When a neutral missing N atom (next to 4 Ga) in InGa3N2As2 [#38] (32-atom cell, from the pure elements) is calculated with DFT-LDA, the defect formation enthalpy ΔH_f is 1.13 eV.
We ran DFT (PBE) on neutral interstitial O in χ-WCo3 (24-atom cell, Co-rich) and found that its defect formation enthalpy ΔH_f is 1.18 eV.
We ran r2SCAN meta-GGA on a neutral missing Se atom in WMoS2Se2 [#187] (under -1.5% of biaxial strain in the (0001) plane (on the ordered crystal's own axes), 24-atom cell, from the pure elements) (remark: doubtful: it includes the strain energy of another functional's geometry) and found that its defect formation enthalpy ΔH_f is 2.21 eV.
When a neutral missing Se atom (next to 1 Hf and 2 Sn) in HfSn2Se6 [#12] (27-atom cell, from the pure elements) is calculated with r2SCAN meta-GGA (remark: doubtful: it includes the strain energy of another functional's geometry), the defect formation enthalpy ΔH_f is 1.82 eV.
We ran PBEsol+D3(BJ) on neutral interstitial H in ordered SrIn0.5Al3.5 [#5] (30-atom cell, from the pure elements) (remark: doubtful: it includes the strain energy of another functional's geometry) and found that its defect formation enthalpy ΔH_f is 0.16 eV.
We ran LAK on a neutral missing Sn atom (next to 1 Ge and 3 Si) in ordered Sn0.5Ge0.25Si0.25 [#156] (32-atom cell, from the pure elements) (remark: doubtful: it includes the strain energy of another functional's geometry) and found that its defect formation enthalpy ΔH_f is 2.77 eV.
We ran r²SCAN+rVV10 on a neutral Li interstitial in 2H-SnS2 [P-3m1] (27-atom cell, S-rich) (remark: doubtful: it includes the strain energy of another functional's geometry) and found that its defect formation enthalpy ΔH_f is -1.61 eV.
We ran PET-OMAD-S (machine-learned potential) on the neutral N self-interstitial in VMoN2 [#187] (32-atom cell, from the pure elements) and found that its defect formation enthalpy ΔH_f is 2.71 eV.
We ran MACE-MPA-0 (machine-learned potential) on a neutral missing S atom (next to 3 Cr and 1 Cu) in CuAlCr4S8 [#216] (28-atom cell, from the pure elements) and found that its defect formation enthalpy ΔH_f is 2.75 eV.
When a neutral missing Hf atom (site 1 of 3) in Hf5ZrN6 [#10] (24-atom cell, from the pure elements) is calculated with MACE-MPA-0 (machine-learned potential), the defect formation enthalpy ΔH_f is 2.37 eV.
We ran DFT (PBEsol) on a neutral missing Zn atom in L12 NbZn3 (32-atom cell, Zn-rich) and found that its defect formation enthalpy ΔH_f is 2.47 eV.
We ran DFT-LDA on a neutral missing Sb atom in In3Sb [#221] (32-atom cell, Sb-rich) and found that its defect formation enthalpy ΔH_f is 0.31 eV.
When a neutral missing Pb atom in PbSiGe2 [#160] (28-atom cell, from the pure elements) is calculated with DFT-LDA (remark: doubtful: it includes the strain energy of another functional's geometry), the defect formation enthalpy ΔH_f is 2.16 eV.
We ran DFT (PBE) on neutral antisite In on the Ga sublattice (site 2 of 3) in ordered In0.5Ga1.5O3 [#8] (30-atom cell, from the pure elements) and found that its defect formation enthalpy ΔH_f is 1.38 eV.
When a neutral missing Mg atom (site 2 of 2) in Mg6LuSc [#187] (24-atom cell, from the pure elements) is calculated with SevenNet-l3i5 (machine-learned potential), the defect formation enthalpy ΔH_f is 1.11 eV.
When neutral antisite Si on the Ge sublattice in ordered Ge1.5Si1.5N4 [#174] (28-atom cell, from the pure elements) is calculated with DFT-LDA (remark: doubtful: it includes the strain energy of another functional's geometry), the defect formation enthalpy ΔH_f is -2.53 eV.